1. a-SiO2 (4.1 OH/nm²), reaction [C7H17NO2Si]H* + Ru(EtCp)2 → [C7H17NO2Si]Ru(EtCp)* + EtCpH (Ru(EtCp)2 = bis(ethylcyclopentadienyl)ruthenium) at a full inhibitor layer of (3-aminopropyl)triethoxysilane (bound by APTES + H* → SiC7H18NO2* + C2H6O; 1.4 per nm²), surface cell area 1.45 nm²: r2SCAN+rVV10 (remark: not checked against measurements; one patch of a glass that a learned potential made; the slab has a lower form) reaction energy (from the separated reactants to the adsorbed products) 1.39 eV
2. elementary step Ru(C6H6)(CHD)* → Ru(C6H6)* + CHD* over Ru(0001), chd: 1,3-cyclohexadiene: RPBE//rev-vdW-DF2 (remark: this method puts whole depositions too far uphill) reaction energy (each species adsorbed separately) -1.73 eV
3. reaction Al(Cp)* → Al* + (Cp)* on Al/Rh-terminated RhAl(110): rev-vdW-DF2 (remark: this method puts whole depositions too far uphill) reaction energy (each species adsorbed separately) 0.65 eV
4. bare tungsten(110), reaction Hf(MeCp)2Me(OMe) → C14H19HfO* + H* (by C-H scission; Hf(MeCp)2Me(OMe) = methoxo(methyl)bis(methylcyclopentadienyl)hafnium) at a full inhibitor layer of pyridine (bound by pyridine → C5H4N* + ½ H2; 4.7 per nm²), less one molecule per cell,, surface cell area 1.48 nm²: rev-vdW-DF2//r2SCAN+rVV10 (remark: not checked against measurements; a product has no bond to the surface, and might desorb; the reference layer relaxed to a lower form) reaction energy (from the separated reactants to the adsorbed products) 0.29 eV
5. cleavage of hydrogen from surface-bound AlH(CH3)2F, with Al(CH3)2F and H both staying adsorbed, on Al3Ti(110) terminated by aluminum: rev-vdW-DF2 (remark: this method puts whole depositions too far uphill) reaction energy (each species adsorbed separately) -0.05 eV
6. bare copper(111), reaction [C2H5O]* + Hf(NEtMe)4 → NEtMe* + [C2H5O]Hf(NEtMe)3 (Hf(NEtMe)4 = tetrakis(ethylmethylamido)hafnium) at a full inhibitor layer of ethanol (bound by EtOH → C2H5O* + ½ H2; 4.7 per nm²), surface cell area 1.48 nm²: rev-vdW-DF2//r2SCAN+rVV10 (remark: not checked against measurements; a surface atom is drawn up, over an unknown barrier) reaction energy (from the separated reactants to the adsorbed products) 0.29 eV, reaction energy (from the separated reactants to the separated products) 0.77 eV
7. reaction Si(CH3)(N(CH3)2)* → N(CH3)2* + SiCH3* on Mo(110): RPBE//rev-vdW-DF2 (remark: not checked against measurements) reaction energy (each species adsorbed separately) -0.56 eV
8. bond scission of adsorbed CH3CH2C that gives CH3CHC* and H* on rhodium (111): r2SCAN+rVV10//rev-vdW-DF2 (remark: not checked against measurements; the slab's lower magnetic state isn't used) reaction energy (each species adsorbed separately) 0.01 eV